Calculated properties

Task: estimate the PBE+D4 result for the (110) surface of AlN (Fm-3m) (11.5 Å film) (remark: doubtful: it includes the strain energy of another functional's geometry).
Answer: surface energy 3.75 J/m²